* transition state in the aqueous cleavage of the Si-N bond of Si(CH3)3-NHSiH3 (a cluster model of SiCN) by water, 3 further explicit waters, in pure water, direct path with no adduct; at this point: Si-O forms, Si-N breaks and H transfer: B3LYP-D4/C-PCM Si–N distance to the leaving group 1.949 Å, unsigned wavenumber of the imaginary mode 101 1/cm, incipient Si–O bond length 2.503 Å, angle between the incoming and leaving groups at the reaction center 173 degrees
* the third intermediate in the aqueous cleavage of the Si-N bond of Si(NH2)3-N(SiH3)2 (a cluster model of silicon nitride) by H3PO4 with H3O⁺, 3 further explicit waters, etchant at 1 mol/L, its parts already together, associative path; at this point: adduct: B3LYP-D4/C-PCM Si–N distance to the leaving group 1.794 Å
* second transition state in the aqueous cleavage of the Si-N bond of Si(OSiH3)2(NH2)-NHSiH3 (a cluster model of silicon oxynitride) by water (helped by H3PO4), 3 further explicit waters, etchant at 1 mol/L, associative path; at this point: H transfer: B3LYP-D4/C-PCM Si–N distance to the leaving group 1.803 Å, unsigned wavenumber of the imaginary mode 967 1/cm
* the third intermediate in the aqueous cleavage of the Si-N bond of SiF3-NHSiH3 (a cluster model of silicon nitride) by H2PO4⁻, 3 further explicit waters, etchant at 1 mol/L, associative path; at this point: adduct: B3LYP-D4/C-PCM Si–N distance to the leaving group 1.956 Å
* the third transition state in the aqueous cleavage of the Si-N bond of Si(OH)3-NH2 (a cluster model of silicon nitride) by acid hydrolysis with H3O⁺, 4 further explicit waters, etchant at 1 mol/L, associative path; at this point: Si-N breaks: B3LYP-D4/C-PCM Si–N distance to the leaving group 2.579 Å, unsigned wavenumber of the imaginary mode 116 1/cm
* fifth transition state in the aqueous cleavage of the Si-N bond of Si(NH2)2F-NHSiH3 (a cluster model of silicon nitride) by water, 6 further explicit waters, in pure water, associative path; at this point: H transfer: B3LYP-D4/C-PCM Si–N distance to the leaving group 1.982 Å, unsigned wavenumber of the imaginary mode 409 1/cm
* the second intermediate in the aqueous cleavage of the Si-N bond of Si(OH)3-NH2 (a cluster model of silicon nitride) by F⁻, 1 further explicit water, etchant at 1 mol/L, associative path; at this point: adduct: B3LYP-D4/C-PCM Si–N distance to the leaving group 1.974 Å, silicon–fluorine distance in the new bond 1.724 Å, new bond–leaving group bond angle 176 degrees
* first transition state (TS1) for breaking the Si-N bond of the Si3N4 model cluster Si(NHSiH3)(NH2)2-NH2 with HF2⁻(aq), 3 further explicit waters, etchant at 1 mol/L, associative path; at this point: Si-F forms: B3LYP-D4/C-PCM Si–N distance to the leaving group 1.846 Å, unsigned wavenumber of the imaginary mode 115 1/cm, incipient Si–F bond length 2.417 Å, angle between the incoming and leaving groups at the reaction center 74 degrees
* second transition state in the aqueous cleavage of the Si-N bond of Si(NH2)-NH at a corner of the cage Si4(NH)6, whose other corners bear H (a cluster model of silicon nitride) by water, 3 further explicit waters, in pure water, associative path; at this point: Si-N breaks: B3LYP-D4/C-PCM Si–N distance to the leaving group 2.320 Å, unsigned wavenumber of the imaginary mode 171 1/cm
* intermediate in the aqueous cleavage of the Si-N bond of SiH3-NHSiH3 (a cluster model of hydrogen-rich nitride or polysilazane) by HF with H3O⁺, 3 further explicit waters, etchant at 1 mol/L, its parts already together, associative path; at this point: adduct: B3LYP-D4/C-PCM Si–N distance to the leaving group 2.153 Å, silicon–fluorine distance in the new bond 1.736 Å, new bond–leaving group bond angle 179 degrees
* fourth transition state in the aqueous cleavage of the Si-N bond of Si(NH2)3-NHSiH3 (a cluster model of silicon nitride) by H2SO4, 3 further explicit waters, etchant at 1 mol/L, its parts already together, associative path; at this point: Si-O forms: B3LYP-D4/C-PCM Si–N distance to the leaving group 1.707 Å, unsigned wavenumber of the imaginary mode 90 1/cm, incipient Si–O bond length 2.882 Å, angle between the incoming and leaving groups at the reaction center 177 degrees
* the second transition state in the aqueous cleavage of the Si-N bond of Si(OH)2-NH in the ring Si(OH)2NH(SiH2NH) (a cluster model of silicon nitride) by acid hydrolysis with H3O⁺, 3 further explicit waters, etchant at 1 mol/L, associative path; at this point: Si-N breaks and H transfer: B3LYP-D4/C-PCM Si–N distance to the leaving group 2.349 Å, unsigned wavenumber of the imaginary mode 117 1/cm
* first transition state in the aqueous cleavage of the Si-N bond of Si(OH)3-NH2 (a cluster model of silicon nitride) by F⁻ with NH4⁺, 3 further explicit waters, etchant at 1 mol/L, its parts already together, associative path; at this point: Si-F forms and H transfer: B3LYP-D4/C-PCM Si–N distance to the leaving group 1.897 Å, unsigned wavenumber of the imaginary mode 187 1/cm, incipient Si–F bond length 2.296 Å, angle between the incoming and leaving groups at the reaction center 170 degrees
* second intermediate in the aqueous cleavage of the Si-N bond of Si(OH)2-NH in the ring Si(OH)2NH(SiH2NH)3 (a cluster model of silicon nitride) by F⁻, 3 further explicit waters, etchant at 1 mol/L, associative path; at this point: adduct: B3LYP-D4/C-PCM Si–N distance to the leaving group 1.728 Å, silicon–fluorine distance in the new bond 1.827 Å, new bond–leaving group bond angle 86 degrees
* the sixth transition state in the aqueous cleavage of the Si-N bond of Si(NH2)2F-NHSiH3 (a cluster model of silicon nitride) by water (helped by HF), 3 further explicit waters, etchant at 1 mol/L, associative path; at this point: 2 H transfers: B3LYP-D4/C-PCM Si–N distance to the leaving group 1.871 Å, unsigned wavenumber of the imaginary mode 710 1/cm
* the first transition state in the aqueous cleavage of the Si-N bond of Si(NH2)2F-NHSiH3 (a cluster model of silicon nitride) by HF2⁻, 1 further explicit water, etchant at 1 mol/L, associative path; at this point: Si-F forms and H transfer: B3LYP-D4/C-PCM Si–N distance to the leaving group 1.720 Å, unsigned wavenumber of the imaginary mode 118 1/cm, incipient Si–F bond length 2.452 Å, angle between the incoming and leaving groups at the reaction center 81 degrees
* first intermediate on the Si–N cleavage pathway for HF2⁻ attack on the SiN_x model cluster Si(NH2)F2-N(SiH3)2 in water, 3 further explicit waters, etchant at 1 mol/L, associative path; at this point: adduct: B3LYP-D4/C-PCM Si–N distance to the leaving group 1.750 Å
* first intermediate in the aqueous cleavage of the Si-N bond of Si(OSiH3)2(OH)-NHSiH3 (a cluster model of silicon oxynitride) by OH⁻, 3 further explicit waters, etchant at 1 mol/L, associative path; at this point: adduct: B3LYP-D4/C-PCM Si–N distance to the leaving group 1.738 Å
* fifth transition state in the aqueous cleavage of the Si-N bond of Si(NH2)3-N(SiH3)2 (a cluster model of silicon nitride) by acid hydrolysis with H3O⁺, 3 further explicit waters, etchant at 1 mol/L, associative path; at this point: H transfer: B3LYP-D4/C-PCM Si–N distance to the leaving group 2.017 Å, unsigned wavenumber of the imaginary mode 996 1/cm
* INT2 on the aqueous-phase pathway for Si–N bond breaking by H3PO4 in the Si(NH2)2F-NHSiH3 cluster model of silicon nitride, 3 further explicit waters, etchant at 1 mol/L, associative path; at this point: adduct: B3LYP-D4/C-PCM Si–N distance to the leaving group 1.710 Å, silicon–oxygen distance in the new bond 1.657 Å, new bond–leaving group bond angle 121 degrees
* second intermediate in the aqueous cleavage of the Si-N bond of Si(NH2)3-N(SiH3)2 (a cluster model of silicon nitride) by HF with HCl, 3 further explicit waters, etchant at 1 mol/L, its parts already together, associative path; at this point: adduct: B3LYP-D4/C-PCM Si–N distance to the leaving group 1.756 Å, silicon–oxygen distance in the new bond 1.647 Å, new bond–leaving group bond angle 114 degrees
* the transition state of the gas-phase reaction Si(CH3)2(N(CH3)2)2 + HOSiH2OSiH2OH → Si(CH3)2(N(CH3)2)(OSiH2OSiH2OH) + HN(CH3)2, singlet path; path: proton relay through the neighboring OH; second reactant: a molecular model of a pair of neighbouring silanols; surface modeled: silica: ωB97X-D3(BJ) breaking Si–N bond length 1.88 Å, Mayer bond order (MBO) of the Si–N bond being broken 0.81, H-O distance (shorter breaking bond) 1.01 Å, H-O Mayer bond order (shorter breaking bond) 0.80, H-O distance (longer breaking bond) 1.35 Å, H-O Mayer bond order (longer breaking bond) 0.41
* second intermediate in the aqueous cleavage of the Si-N bond of Si(SiH3)(NH2)2-NHSiH3 (a cluster model of silicon-rich nitride) by F⁻, 3 further explicit waters, etchant at 1 mol/L, associative path; at this point: adduct: B3LYP-D4/C-PCM Si–N distance to the leaving group 2.056 Å, silicon–fluorine distance in the new bond 1.740 Å, new bond–leaving group bond angle 178 degrees
* intermediate (INT) along the aqueous-phase pathway for Si–N bond breaking by the HF2⁻ anion in the Si(OH)3-N(CH3)2 cluster model of SiCN, 3 further explicit waters, etchant at 1 mol/L, associative path; at this point: adduct: B3LYP-D4/C-PCM Si–N distance to the leaving group 1.971 Å, silicon–fluorine distance in the new bond 1.723 Å, new bond–leaving group bond angle 180 degrees